Calculated properties

Compound	Space group	Case	observed	Functional	Remark	Result
Cu4S4Zr	I-42m, tetragonal	(110) biaxial strain, ε = +1.6%	-	DFT-LDA	-	elastic strain energy 4.246 meV atom⁻¹; average in-plane normal stress (+ tensile, − compressive) 2.598 GPa
As2SiSr	I-42d, tetragonal	-	-	TM	-	hole conductivity effective mass (directional harmonic mean) 0.276 m0
Cs2IN3	P4/mbm, tetragonal	in the unit cell of Rb2N3I	-	HSE06 hybrid DFT	-	mean nearest-neighbour distance 2.280 Å; average nearest-neighbor distance at the 4-coordinate Cs site 3.180 Å
Ag2O4SiZn	I-42m, tetragonal	-	-	DFT (PBEsol)	without LO-TO splitting	highest-frequency Γ mode without LO–TO splitting 855 cm-1
iridium dinitride	P21/c, monoclinic	-1.2% [010] uniaxial strain	-	SevenNet-l3i5 (machine-learned potential)	without LO-TO splitting	highest-frequency Γ mode without LO–TO splitting 819 cm-1
Ca2LaNbO6	R3, rhombohedral	(0001) biaxial strain, ε = +1%	-	MACE-MPA-0 (machine-learned potential)	-	volume 15.0 Å³ per atom
OsPd5	Cmmm	-	-	r2SCAN meta-GGA	-	heat of formation 0.18 eV per atom
NbS2Se6W3	P3m1, trigonal	-	-	rVV10	-	lowest zone-center optical phonon frequency (negative if imaginary) 14.22 cm-1
In2Lu6O	Fm-3m, cubic	-	-	r2SCAN meta-GGA	-	electronic density of states near the Fermi level (within about 0.2 eV) 0.891 states/eV per atom; Poisson's ratio (Voigt–Reuss–Hill average) 0.262; isotropic aggregate VP 3.576 km s⁻¹; aggregate shear-wave velocity VS 2.030 km s⁻¹; elastic-constant Debye temperature TD 235.8 K
In5MgO8	F-43m, cubic	-	-	HSE06 hybrid DFT	-	calculated electronic band gap 0.00 eV
Pt2S2Se4Ti	P3m1, trigonal	-1.5% biaxial strain parallel to (0001), zero out-of-plane strain	-	rVV10	without LO-TO splitting	highest-frequency Γ mode without LO–TO splitting 313 cm-1
MgPd2Pt	P4/mmm, tetragonal	-	-	LAK	doubtful: it includes the strain energy of another functional's geometry	heat of formation -0.45 eV per atom
Br4ClILa2	Amm2, orthorhombic	external pressure of 4 GPa	-	r2SCAN meta-GGA	-	calculated smallest valence-to-conduction band gap at the same k-point 2.744 eV
Pd8Te	I4/mmm, tetragonal	-	-	HSE06 hybrid DFT	-	calculated electronic band gap 0.00 eV
AlAuS2	C2/c, monoclinic	(001) biaxial strain, ε = -1.5%	-	PET-OMat-S (machine-learned potential)	-	elastic strain energy 3.227 meV atom⁻¹; average in-plane normal stress (+ tensile, − compressive) -1.748 GPa
CoNbTa	Fmmm, orthorhombic	-	-	SevenNet-l3i5 (machine-learned potential)	-	volume 15.7 Å³ per atom
BiSbTe3	P2/m, monoclinic	-	BiSbTe3 (R-3m): hole mass = 0.14 m_e (single crystal, cyclotron mass, p-type metallic sample, Shubnikov-de Haas oscillations)	DFT (PBEsol)	doubtful: the gap is so narrow that the bands may be inverted	hole conductivity effective mass (directional harmonic mean) 0.121 m0
MgLaZn2Cd	I-4m2	-	-	TM	-	volume 21.7 Å³ per atom
BCa3O3Sb	P63/mmc, hexagonal	-	-	r2SCAN meta-GGA	-	heat of formation -2.60 eV per atom
Pt2SrZr2	I4/mmm, tetragonal	-	-	r2SCAN meta-GGA	-	a 4.688 Å; lattice constant c 10.83 Å; mass per unit volume 9.211 g cm⁻³; mean nearest-neighbour distance 2.878 Å
D022 Pd3Ta	-	(001) biaxial strain, ε = +1.5%	-	CHGNet 0.3.0 (machine-learned potential)	without LO-TO splitting	highest-frequency Γ mode without LO–TO splitting 143 cm-1
Co3Si	P63/mmc	-1.2% uniaxial strain along [0001]	-	HISS	without LO-TO splitting	highest-frequency Γ mode without LO–TO splitting 387 cm-1
CaLuS2	P4/mmm, tetragonal	-	-	DFT (PBEsol)	-	volume 20.1 Å³ per atom
yavapaiite-type BaGeO8P2	C2/m, monoclinic	-	-	HSE06 hybrid DFT	-	calculated smallest valence-to-conduction band gap at the same k-point 6.648 eV
Au2InPd	I-4m2, tetragonal	-	-	PET-OMAD-S (machine-learned potential)	-	K0 147 GPa
GeSSc	P4/nmm, tetragonal	-	-	DFT (PBEsol)	-	volume 17.6 Å³ per atom
Al2NP	Pmc21, orthorhombic	external pressure of 8 GPa	-	DD-RSH-CAM	-	calculated smallest valence-to-conduction band gap at the same k-point 1.644 eV
In5IrZr	P4/mmm, tetragonal	-	-	mBEEF	-	calculated electronic band gap 0.00 eV
Al2MoPt3	P4/mmm, tetragonal	in the unit cell of MoRu3Al2	-	DFT (PBEsol)	-	electronic density of states near the Fermi level (within about 0.2 eV) 0.742 states/eV per atom; spin polarisation of the electronic states near the Fermi level 5.51 %; maximum site-projected spin moment 0.122 Bohr magnetons
InGa5PSb5	P3m1	-	-	r2SCANh+SOC	doubtful: the k-points may have missed a band edge, or a crossing of bands	calculated smallest valence-to-conduction band gap at the same k-point 0.493 eV
Ge4Mn	Im-3m, cubic	-	-	HSE06 hybrid DFT	-	heat of formation 0.31 eV per atom
Y3Ru2Pt	P4/mmm	on the lattice of Y3Ru2Ni	-	PBEsol+DMFT	-	largest paramagnetic-state d-shell local moment at long times 0.015 Bohr magnetons; max. d-shell μ_inst 1.435 Bohr magnetons; m*/m_band 1.078